Computed values

r2SCAN+rVV10 run on C6H18MnN4Se3Sn (P-1) finished: electron band mass = 1.70 m_e